DFT results

Y2HfRh2 in No. 127, (100) surface plane, 10.4 Å film by DFT (r2SCAN) → work function φ 3.27 eV
MoN in No. 156, Br_N, 1 in 18 by r²SCAN+SOC → N(E) within ~0.4 eV of EF 0.544 states/eV per atom
Ca5Ge3H in No. 140, H_i⁰, 36-atom cell, from the pure elements by DFT (PBEsol) (remark: doubtful: it relaxed to a cell whose proportions differ from the given one's by over 8%) → E_f -0.27 eV
SrPtGe3 in No. 107, (100) surface plane, 4.5 Å film by DFT (PBEsol) → work function φ 4.09 eV